RPBE//rev-vdW-DF2 run on CH₂C(O)CHCHCH on the (110) surface of molybdenum (remark: the same calculation in rev-vdW-DF2 missed its lab check) finished: formation energy (gas-phase references: CH₄, H₂O, H₂) = 4.95 eV
DD-PBE0 run on N on O's site in amorphous In-Ga-Zn oxide (In:Ga:Zn = 4:1:1), at an O site originally bonded to In at 2.11 Å, In at 2.11 Å, In at 2.11 Å, Fermi level at the conduction band minimum, against ½N2 and ½O2 (remark: a learned potential made the glass; not checked against measurements, and a related check on crystals missed; one site in one model; may include the glass's own relaxation) finished: E_form, charge state +1 = 6.22 eV, E_form, charge state -1 = 3.78 eV
rev-vdW-DF2 run on Hf(NH)Cl₄ adsorbate on the Hf/N-terminated HfN(100) facet (remark: this method missed its lab check; the program warned about an electronic state) finished: formation energy relative to Hf(s), HCl(g), NH₃(g) and H₂(g) = -11.06 eV
rev-vdW-DF2 run on Rh(cod) adsorbed on Rh(111) precovered with 4.0 N per nm², 1.01 nm² cell, cod: 1,5-cyclooctadiene (remark: this method missed its lab check on clean surfaces) finished: formation energy w.r.t. Rh(s) + CH₄(g) + H₂(g) = 6.45 eV, adsorption energy relative to that on the clean surface (positive = destabilized) = -0.29 eV